DFT results

DFT (PBEsol) run on ZrIr7 (Fm-3m) finished: density of states N(E) averaged over approximately EF ± 0.4 eV = 0.733 states/eV per atom
DFT (r2SCAN) run on CrCoB (No. 69), neutral chromium monovacancy (VCr), calculated in a cell of 36 atoms (remark: doubtful) finished: density of states N(E) averaged over approximately EF ± 0.4 eV = 0.561 states/eV per atom, spin polarization around the Fermi energy = 11.87 %, net μ_spin per cell = 15.06 μ_B, highest spin magnetic moment among all atomic sites = 2.258 μ_B
HISS run on Ba6NO3F2 (No. 12) finished: density of states N(E) averaged over approximately EF ± 0.4 eV = 0.178 states/eV per atom
DFT (r2SCAN) run on Pt4Pd3Ni (C2/m), neutral Ni-on-Pt antisite (next to 1 Ni, 7 Pd and 4 Pt), 32-atom cell finished: density of states N(E) averaged over approximately EF ± 0.4 eV = 1.175 states/eV per atom, spin polarization around the Fermi energy = -27.39 %, net μ_spin per cell = 13.16 μ_B, highest spin magnetic moment among all atomic sites = 1.174 μ_B
HISS run on Ir5In3 (No. 65) finished: density of states N(E) averaged over approximately EF ± 0.4 eV = 0.445 states/eV per atom
TM run on MgSc2B6 (No. 191) finished: density of states N(E) averaged over approximately EF ± 0.4 eV = 0.234 states/eV per atom
DFT (PBEsol) run on NiVO4 (No. 74), tantalum substituting for vanadium (Ta_V), 1 in every 6 substituted (remark: doubtful: the moment doesn't fit the electron count, so bands are partly filled on this k-mesh) finished: density of states N(E) averaged over approximately EF ± 0.4 eV = 0.460 states/eV per atom, spin polarization around the Fermi energy = 7.52 %, net μ_spin per cell = 1.16 μ_B, highest spin magnetic moment among all atomic sites = 0.275 μ_B
DFT (PBEsol) run on Ta3Nb2VC6 (No. 12) finished: density of states N(E) averaged over approximately EF ± 0.4 eV = 0.392 states/eV per atom
SG4 run on Mg2Pt5Sb (Pbam), As substituting for Sb, 1 in 4 finished: density of states N(E) averaged over approximately EF ± 0.4 eV = 0.360 states/eV per atom
DFT-LDA run on Sc4AlN3 (P63/mmc), Ga substituting for Al, 25% Ga finished: density of states N(E) averaged over approximately EF ± 0.4 eV = 0.275 states/eV per atom
mTASK run on PtNb2S4Se2 (No. 12) finished: density of states N(E) averaged over approximately EF ± 0.4 eV = 0.128 states/eV per atom
DFT (PBEsol) run on B2 YbZn (No. 221), aluminum substituting for zinc (AlZn), 1 in every 16 substituted (remark: doubtful) finished: density of states N(E) averaged over approximately EF ± 0.4 eV = 4.376 states/eV per atom